DFT results

1. gaseous P(OH)(OiPr)2⁺, doublet, cation of: hydroxydiisopropoxyphosphine: ωB97X-D3(BJ) P Hirshfeld charge 0.57 e, Hirshfeld charge on the hydroxyl group 0.07 e, Hirshfeld charge on each isopropoxo ligand 0.18 e, Hirshfeld spin population on the P atom 0.58, sum of Hirshfeld spin populations on O and H of the hydroxo ligand 0.12, Hirshfeld spin population on each isopropoxo ligand 0.15
2. wurtzite AlN in P6_3mc, #186, complex of Mg incorporated on the Al sublattice and Zn incorporated on the Al sublattice (Mg_{Al}–Zn_{Al}), charge +1, spin 3/2, about C1 symmetry, nucleus: N with 3 Al at 1.91 Å and 1 Mg at 2.25 Å, with the most spin: hybrid DFT (HSE06) (remark: the ground state is unsure) nitrogen-14 hyperfine interaction tensor eigenvalue closest to zero -4.68 MHz, ¹⁴N principal hyperfine coupling constant (middle by magnitude) -5.03 MHz, A(¹⁴N) principal value (largest in magnitude) 25.9 MHz, core polarisation term of the ¹⁴N isotropic HFCC -10.3 MHz